Au2C3SeS2 (#2)
functional: SOGGA
remark: doubtful: it includes the strain energy of another functional's geometry
ΔH_mix relative to Au2C3S3 (P-1) and Au2C3Se3 (P-1): 0.796 meV per atom